Simulation summary

rev-vdW-DF2//r2SCAN+rVV10 gives the removal of one surface atom as SiF3(g) on initially bare Si0.5Ge0.5(100), with buckled dimers (p(2×2)), after adsorbing 6.5 HF per nm² (A = 1.23 nm² per surface cell) (remark: not checked against measurements; a rebuilt layer, which a real surface needn't reach; an upper bound; one random arrangement of the alloy) a removal energy (at the easiest site found, with any ligands taken from the surface) of 2.59 eV.
RPBE//r2SCAN+rVV10 predicts that the removal of one surface atom as HfF4(g) on amorphous HfO2 surface with a starting OH density of 6.7 nm⁻², of which 5.0 nm⁻² has been replaced by fluorine (A = 1.20 nm² per surface cell) (remark: not checked against measurements; a rebuilt layer, which a real surface needn't reach; an upper bound; one patch of a glass that a learned potential made) has a removal energy (at the easiest site found, with any ligands taken from the surface) of 2.77 eV.
r2SCAN+rVV10 gives the removal of one surface atom as SO2(g) on single-layer MoS2 after substitution of 8.6 S/nm² by O (A = 1.40 nm² per surface cell) (remark: not checked against measurements; an upper bound) a removal energy (at the easiest site found, with any ligands taken from the surface) of 9.02 eV.
rev-vdW-DF2//r2SCAN+rVV10 predicts that the removal of one surface atom as Cu(g) on Cu(110) slab, initially bare, with I surface coverage of 11.2 atoms per square nanometre (A = 0.72 nm² per surface cell) (remark: not checked against measurements; a rebuilt layer, which a real surface needn't reach; an upper bound; r2SCAN+rVV10's magnetism here may be an artefact) has a removal energy (at the easiest site found, with any ligands taken from the surface) of 3.87 eV.